| Crystal | Case | Theory | Remark | Result |
|---|---|---|---|---|
| gaseous VCl3(NHMe)⁻ | anion of: trichloro(methylamido)vanadium | ωB97M-V//ωB97X-D3(BJ) | - | spin multiplicity of the lowest electronic state 3 |
| gaseous AuF⁺ | cation of: gold monofluoride | ωB97M-V//ωB97X-D3(BJ) | - | spin multiplicity of the lowest electronic state 2 |
| gaseous TiF3 | - | ωB97M-V//ωB97X-D3(BJ) | - | spin multiplicity M of the ground electronic state 2 |
| gaseous Ti(C6H6)2 | - | ωB97M-V//PBE0-D3(BJ) | - | spin multiplicity (2S + 1) of the lowest-energy spin state 1 |
| gaseous FeCpCl(CO) | name: carbonylchloro(cyclopentadienyl)iron | ωB97M-V//ωB97X-D3(BJ) | a ground state's spin is unsure | spin multiplicity of the lowest electronic state 3 |
| gaseous Re(O)H⁺ | cation of: hydridooxorhenium | ωB97M-V//ωB97X-D3(BJ) | a ground state's spin is unsure | spin multiplicity of the lowest electronic state 2 |
| gaseous SbF⁻ | anion of: antimony monofluoride | ωB97M-V//ωB97X-D3(BJ) | - | spin multiplicity of the lowest electronic state 2 |
| gaseous MoO2H⁻ | anion of: hydridodioxomolybdenum | ωB97M-V//ωB97X-D3(BJ) | - | spin multiplicity of the lowest electronic state 3 |
| gaseous AuMe3(NMe3) | - | ωB97M-V//PBE0-D3(BJ) | - | ground-state spin multiplicity, M = 2S + 1 1 |
| gaseous ReF4 | - | ωB97M-V//PBE0-D3(BJ) | - | ground-state spin multiplicity, M = 2S + 1 4 |
| gaseous TaH2F | name: fluorodihydridotantalum | ωB97M-V//ωB97X-D3(BJ) | - | spin multiplicity of the lowest electronic state 3 |
| gaseous Ir(OAc)3 | - | ωB97M-V//PBE0-D3(BJ) | - | ground-state spin multiplicity, M = 2S + 1 1 |
| gaseous GaCl(NH3) | name: amminechlorogallium | ωB97M-V//ωB97X-D3(BJ) | - | spin multiplicity of the lowest electronic state 1 |
| gaseous Fe(acnac)3 | acnac: 4-methylamino-3-penten-2-onato | ωB97M-V//PBE0-D3(BJ) | a ground state's spin is unsure | ground-state spin multiplicity, M = 2S + 1 2 |
| gaseous HfFCl⁻ | anion of: chlorofluorohafnium | ωB97M-V//ωB97X-D3(BJ) | - | spin multiplicity of the lowest electronic state 2 |
| gaseous MoCl2(CO) | name: carbonyldichloromolybdenum | ωB97M-V//ωB97X-D3(BJ) | a ground state's spin is unsure | spin multiplicity of the lowest electronic state 5 |
| gaseous WCl4(NH2)⁻ | anion of: amidotetrachlorotungsten | ωB97M-V//ωB97X-D3(BJ) | - | spin multiplicity of the lowest electronic state 3 |
| gaseous PdI | - | ωB97M-V//PBE0-D3(BJ) | - | ground-state spin multiplicity, M = 2S + 1 2 |
| gaseous OsMe2⁻ | anion of: dimethylosmium | ωB97M-V//ωB97X-D3(BJ) | - | spin multiplicity of the lowest electronic state 4 |
| gaseous ZrCl2I⁻ | anion of: dichloroiodozirconium | ωB97M-V//ωB97X-D3(BJ) | a ground state's spin is unsure | spin multiplicity of the lowest electronic state 3 |
| gaseous MnBr2⁺ | cation of: manganese dibromide | ωB97M-V//ωB97X-D3(BJ) | spin-contaminated | spin multiplicity of the lowest electronic state 5 |
| gaseous SeO(OH)⁺ | cation of: hydroxooxoselenium | ωB97M-V//ωB97X-D3(BJ) | - | spin multiplicity of the lowest electronic state 1 |
| gaseous Mn(EtCp)2⁻ | anion of: bis(ethylcyclopentadienyl)manganese | ωB97M-V//ωB97X-D3(BJ) | - | spin multiplicity of the lowest electronic state 1 |
| gaseous Ru(PF3)4 | - | ωB97M-V//PBE0-D3(BJ) | - | ground-state spin multiplicity, M = 2S + 1 1 |